Calculations on O transfer from adsorbed HCHO to the surface, leaving adsorbed CH2, on Ru(0001) already bearing 1.9 MeCp ligands per square nanometer (1.59 nm² of surface per periodic cell) with harmonic transition-state theory on RPBE//rev-vdW-DF2 yield a log10 of the forward rate constant in s⁻¹ at 200 °C of 4.3, a log10 of the forward rate constant in s⁻¹ at 300 °C of 5.8, a log10 of the forward rate constant in s⁻¹ at 400 °C of 6.9 and a log10 of the reverse reaction rate per site in s⁻¹ at unit coverages and 300 °C of -2.1.
Calculations on the reaction O-Ta(NMe2)4* + H2S → O-Ta(NMe2)3(SH)* + HNMe2 (co-reactant's ligand exchange; following O-H* + Ta(NMe2)5 → O-Ta(NMe2)4* + HNMe2; the grafted Ta is bonded to one O of the surface) on α-cristobalite SiO2(101) slab with 4.9 single Si–OH groups per square nanometer of surface (calculated in a cell of 1.63 square nanometers) with RPBE//r2SCAN+rVV10 (remark: r2SCAN+rVV10 missed its lab check on barriers; a lower path may exist) yield an activation energy from the adsorbed state of 0.14 eV, a relative energy of the TS (separated reactants = 0) of 0.13 eV, a reverse activation barrier Ea,r with respect to the adsorbed products of 0.69 eV and an overall ΔE‡ including the desorption step (greatest rise from any state to any that follows it) of 0.14 eV.
Calculations on a complex of nitrogen incorporated on the oxygen sublattice and hydrogen at an interstitial site in bixbyite In2O3 (net magnetization 1 μB (q = +1), 0 μB (q = 0), metastable geometry for q = 0) with HSE06 + one-dimensional multiphonon theory (remark: one charge is never the lowest (negative U); other routes probably dominate; such values missed their lab check badly, and real capture can be far faster) yield an electron capture cross section by direct multiphonon emission at room temperature for the defect in charge state +1 of 6e-17 cm², an electron capture cross section by direct multiphonon emission at 150 K for the defect in charge state +1 of 1.4e-16 cm², an electron capture cross section by direct multiphonon emission at 450 K for the defect in charge state +1 of 3.4e-17 cm², a direct multiphonon electron capture coefficient at room temperature for the defect in charge state +1 of 1.5e-09 cm³/s and an activation energy of the electron capture cross-section near 300 K, charge state +1 of -0.03 eV.
With HSE06 on r2SCAN geometries, we obtain for a Zn atom (bonded to 4 O; 3.21 Å from the defect) at an O vacancy holding one H (charge -1; as H on metal; the missing O was bonded to 1 Ga and 3 Zn; nearest metals Zn at 1.8 Å, Zn at 1.9 Å, Zn at 1.9 Å, Ga at 2.3 Å and Zn at 3.2 Å) in amorphous Ga-Zn oxide (Ga:Zn = 1:2) (remark: such values missed their lab check; a learned potential made the glass; metals trap two of the electrons, and in HSE06 such forms are almost never as stable as charge +1) a ⁶⁷Zn quadrupole coupling constant (C_Q) of -31.6 MHz.
Calculations on the etch step (*N)2(*NH)SiH + H2O(g) → (*N)2SiH(OH)···*NH2 (H2O adding across the Si-N back bond (to *NH)) on β-phase Si3N4 (0001) surface functionalized with NH2 at 6.0 groups/nm² and NH at 6.0 groups/nm² (computational cell spanning 1.50 nm² in the surface plane) with HSE06-D3(BJ)//r2SCAN+rVV10 (remark: r2SCAN+rVV10 missed its lab check on barriers) yield an activation energy from the adsorbed state of 1.76 eV.
With ωB97X-D3(BJ), we obtain for the reactant complex of the gas-phase reaction Ru(cyclo[CHCHCHCHN])(EtCp) + Si(OH)3(Si(OH)3) → Ru(cyclo[CHCHCHCHN])(Si(OH)3) + Si(OH)3(cyclo[C(CH2CH3)CHCHCHCH]) (singlet; second reactant: a molecular model of an oxygen vacancy, which is an Si-Si bond; surface modeled: silica) a relative entropy at 298 K and 1 bar (vs. separated reactants) of -196.2 J/(mol K) and a net charge of the first reactant fragment from Hirshfeld population analysis of 0.15 e.
With r2SCAN+rVV10, we obtain for the etch step *InCl + HCl(g) → *InCl-Cl + H (on 1 As) (HCl splitting its H-Cl bond; once the site has reacted with 1 HCl) on adsorbate-free In0.5Ga0.5As(110) (computational cell spanning 1.46 nm² in the surface plane) (remark: the alloy is an ordered stand-in; the saddle covers only a later part of the step) a In-Cl distance at the transition state (a bond that the reaction forms) of 2.73 Å and a scissile Cl–H bond length in the transition structure of 1.48 angstrom.
With rev-vdW-DF2 on r2SCAN+rVV10 geometries, we obtain for the reaction Se-Se + HBr → Se-Br + H-Se of one molecule with one Se-Se bond in GeSe2 in non-crystalline form (representative 2.35 Å Se–Se bond, attacked Se with 1 Se + 1 Ge neighbours, leaving Se with 1 Se + 1 Ge at 91° to the bond) (remark: barely checked against measurements; a learned potential made the glass; probably about 0.2 eV too low, to judge by coupled cluster on molecules) a transition-state energy above the molecule's lowest state beside the bond of 1.06 eV.
With r2SCAN, we obtain for Ga diffusion along the Σ11 (113)[1-10] symmetric tilt grain boundary in fcc Cu (remark: this method missed its lab check) an energy difference between substitutional Ga and the most stable state of Ga there of 0.00 eV, an energy of substitutional Ga paired with an Cu-site vacancy, relative to the lowest-energy Ga state there of 0.89 eV and a ΔE of the Ga interstitial or interstitialcy vs. the most stable Ga configuration there of 2.04 eV.
Calculations on F on O's site next to a vacancy of La in hexagonal La2O3 (P-3m1) (charge -3, spin 1/2, on the O site with 4 La at a mean 2.39 Å, about Cs symmetry, nucleus: La with 7 O at 2.33 to 2.70 Å, 3.87 Å from the atom with the most spin, mean of 2 alike) with DD-PBE0 on HSE06 geometries yield a Voronoi atomic spin population ρ of 0.005 electrons.
Calculations on a surface Hf atom (bonded to 8 O; 2.2 Å below the adsorbate-free surface's top heavy atom) beside reacted XeF2 (split into Xe (with no bond to the surface) and 2 × F (on Hf)) on hydroxylated monoclinic HfO2(-111), with 2.3 terminal OH, 2.3 bridging OH and 2.3 H2O per nm² (coverage 0.76 per nm²) with r2SCAN ΔSCF on r2SCAN+rVV10 geometries (remark: its lab check passed, but had no case like this; other products may be lower; less sure for a transition metal in a compound) yield a Hf 4f7/2 BE shift from the substrate signal of 0.11 eV, a Hf 4f7/2 BE shift from the substrate line (initial-state part only) of 0.03 eV and a final-state contribution to the Hf 4f7/2 core-level shift relative to the substrate peak of 0.08 eV.
Calculations on gaseous Re(NH2NH)Cl4 with ωB97M-V//ωB97X-D3(BJ) yield a spin multiplicity M of the ground electronic state of 3.
Calculations on [Co(C2H8N2)(OH)(H2O)3]2+ (solvent: water) (octahedral, singlet, ligand bound by 2 amine N; ligand, in any protonation state: ethylenediamine) with ωB97M-V/SMD//B3LYP-D4 with no outer waters yield a highest occupied MO energy of -10.449 eV, an E_LUMO (possibly a diffuse state) of 0.015 eV, a solvation energy ΔE_solv in implicit solvent of -911.9 kJ mol⁻¹ and a dipole moment μ about the centre of mass of 6.38 D.
Calculations on a complex of germanium incorporated on the aluminum sublattice and titanium incorporated on the aluminum sublattice in AlN (charge +1, spin 1/2, about Cs symmetry, nucleus: N with 3 Al at 1.85 to 1.89 Å and 1 Ti at 2.03 Å, 2.03 Å from the atom with the most spin) with r2SCAN on HSE06 geometries (remark: in a test radical the isotropic part was over 25% off the all-electron value) yield an isotropic ¹⁴N hfcc of 0.14 MHz and a dipolar hyperfine coupling T of ¹⁴N (A∥ = A_iso + 2T) of 1.49 MHz.
With B2GP-PLYP-D3(BJ)//ωB97X-D3(BJ), we obtain for the gas-phase dissociative ionization e⁻ + Te(NH2)(NEt2) → Te(NEt2)⁺ + NH2 + 2 e⁻ (remark: not checked against measurements; a ground state's spin is unsure) a reaction threshold energy from thermochemistry at 0 K of 9.35 eV.
Calculations on thermal ALD of Ir on Ir(100) using Ir(EtCp)(COD) and H2O (doses: 10 Pa for 2 s then 100 Pa for 10 s, with 5 s purges, cod: 1,5-cyclooctadiene) with a mean-field microkinetic model on optB88-vdW//rev-vdW-DF2 (worse than guessing on published processes) (remark: this model missed its lab check; the model has no sink for the precursor's carbon, so any that stays limits growth; no growth of Ir, with solid C favoured; that may be false, as this functional puts deposition too far uphill) yield a net Ir deposition per ALD cycle at 100 °C of 0.00 atoms/nm² and a net Ir deposition per ALD cycle at 200 °C of 0.00 atoms/nm².
Calculations on an ordered monolayer of the amine C6H7N (R-NH2 → RNH2*, R = phenyl) on bare wurtzite ZnO(10-10) (3.98 molecules per nm², 2 per cell) with BEEF-vdW on rev-vdW-DF2 geometries (remark: this kind of calculation missed its lab check; such changes were mostly too negative) yield a change in work function after coating, taken as the vacuum-level step with band bending neglected of -1.89 eV.
Calculations on Ge,Ti co-doped antipolar orthorhombic Pbca ZrO2 with 6.25% Ge and 6.25% Ti on the cation sites (fully relaxed Zr28Ge2Ti2O64 supercell, one special quasi-random structure) with LDA (remark: not checked against measurements) yield a shortest lattice parameter of the pseudocubic cell of 4.948 angstrom, a middle pseudocubic lattice parameter of 5.003 angstrom and a longest pseudocubic lattice parameter of 5.170 angstrom.
With G0W0@ωB97X-D3(BJ)//ωB97X-D3(BJ), we obtain for gaseous TiFCl2 (name: dichlorofluorotitanium) (remark: not checked against measurements) an IE of occupied level 7, numbered from the top with degenerate levels merged of 15.7 eV, an IE of occupied level 8, numbered from the top with degenerate levels merged of 16.2 eV, an IE of occupied level 9, numbered from the top with degenerate levels merged of 24.8 eV and an IE of occupied level 10, numbered from the top with degenerate levels merged of 36.2 eV.
With LAK on r2SCAN geometries, we obtain for a Ga atom (bonded to 4 O; 3.75 Å from the defect) at an O vacancy (charge +2; the missing O was bonded to 3 In; nearest metals In at 2.2 Å, In at 2.5 Å, In at 3.1 Å, Ga at 3.5 Å and In at 3.5 Å) in a-InGaZnO (In:Ga:Zn = 3:1:1) (remark: such values missed their lab check; a learned potential made the glass) a C_Q (e²qQ/h) of ⁷¹Ga of 27.9 MHz.
With B3LYP-D4/C-PCM, we obtain for the fourth transition state in the aqueous cleavage of the Si-N bond of Si(OH)3-NHSiH3 (a cluster model of silicon nitride) by F⁻ (6 further explicit waters, etchant at 1 mol/L, associative path; at this point: Si-N breaks) a Si(central)–N(leaving) bond length of 2.344 angstrom and a modulus of the imaginary frequency ωi of 180 cm⁻¹.
Calculations on the removal of one surface atom as Au(g) on gold (111) surface, bare before adsorption, with 3.4 × 10¹⁴ O atoms/cm² adsorbed (simulation cell with a 0.87 nm² cross-section parallel to the surface) with r2SCAN+rVV10 (remark: not checked against measurements; a rebuilt layer, which a real surface needn't reach; an upper bound) yield a lowest removal energy found among the sites, with any ligands supplied by the surface of 3.96 eV.
With PBEsol ΔSCF on r2SCAN+rVV10 geometries, we obtain for a C atom (bonded to 3 H and C) of intact adsorbed EtSH on amorphous Ta2O5 with 4.7 OH per nm² (coverage 0.79 per nm²) (remark: its lab check passed, but had no case like this; one small patch, and a learned potential made the glass; the surface is metastable, as it has a lower form) a C 1s BE (vs. E_vac of the adsorbate-free surface, one-point calibration to experiment) of 289.57 eV.
With RPBE on rescaled r2SCAN geometries, we obtain for a free-standing (112) slab, 0.23 nm thick, of Al3Hf (I4/mmm) (D0₂₂ structure, 1 atomic layer, 300 K, current along [1-10]) (remark: not checked against measurements; the relaxation wasn't fully converged; functionals differ widely on its moments) a ballistic conductance per width G/W at -0.2 eV relative to the Fermi level of 1.51 G₀/nm, a ballistic conductance per width G/W at -0.1 eV relative to the Fermi level of 1.25 G₀/nm, a ballistic conductance per width G/W at +0.1 eV relative to the Fermi level of 1.33 G₀/nm and a ballistic conductance per width G/W at +0.2 eV relative to the Fermi level of 1.30 G₀/nm.